First-principles data

- tetragonal La8SiBi5 (No. 82), neutral Si self-interstitial (Si_i), 28-atom supercell, elemental reference states: LDA (remark: doubtful: it includes the strain energy of another functional's geometry) E_f -0.50 eV
- Hf3AlN2 (P63/mmc), neutral Al-on-Hf antisite (6-fold site), 48-atom cell, from the pure elements: r²SCAN E_f 2.52 eV
- monoclinic BeCdHgTe3 (No. 8): HSE06 calculated band gap 1.49 eV
- monoclinic RuCoNi (No. 12), (100) surface, d_slab = 15.7 Å: SOGGA calculated band gap 0.00 eV
- Mg2BN2Br, (010) film, about 10 Å thick: HISS calculated direct band gap 4.044 eV
- rhombohedral MgPb3S2Se2 (No. 160), (11-20) surface, d_slab = 4.1 Å: HSE06 calculated band gap 2.94 eV
- AcScTeO6 (P312): r2SCAN+rVV10 heat of formation -2.79 eV per atom
- ZrTiFe2Ir2Al2 (P-4m2), neutral Ir vacancy, 32-atom cell, from the pure elements: r2SCAN+rVV10 (remark: doubtful: a missing or small moment may come from starting with too little spin, or none) E_f 3.88 eV